r2SCAN meta-GGA gives Li3PaSn2Se6 (space group C2/m) an electron occupation of the 6d subshell per protactinium atom of 2.8, an electron occupation of the 5f subshell per protactinium atom of 1.6, a centroid of the occupied Pa 5f PDOS (E_VBM = 0) of -1.70 eV, an electron occupation of the 5s subshell per tin atom of 1.9, a centroid of the occupied Sn 5s PDOS (E_VBM = 0) of -5.41 eV and an electron occupation of the 5p subshell per tin atom of 1.6.